DFT results

Compound, Space group, Theory, Product of resistivity and electron mean free path along the least favourable axis [×10⁻¹⁶ Ω m²]
orthorhombic Mg2Au3Al, "Cmmm, #65", DFT (r2SCAN), 11.7
orthorhombic GeIrO4, "Cmmm, #65", DFT (r2SCAN), 53.4